{"formula": "Mn3Ta2Si (10-10) surface", "sg": "P63/mmc", "case": "8.3 Å film", "xc": "HSE", "remark": "doubtful: the cells may be in different spin or electronic states, so their differences needn't come from the stated change", "spin polarization near EF [%]": -5.02}
{"formula": "L12 Co3Ti", "case": "scandium dopant on a titanium site, 1 in 8", "xc": "GGA-PBEsol", "remark": "doubtful: the cells may be in different spin or electronic states, so their differences needn't come from the stated change", "spin polarization near EF [%]": -46.40, "total magnetic moment per cell [Bohr magnetons]": 20.77, "highest spin moment of any atom [Bohr magnetons]": 1.022}